{"compound": "aluminum arsenide", "system": "O replacing As, q = -1, point group Cs", "method": "r2SCAN", "average O–Al bond length (2 bonds of the defect O, 64-site supercell, single k-point) [Å]": 1.849, "total spin moment m_spin [μ_B]": 0}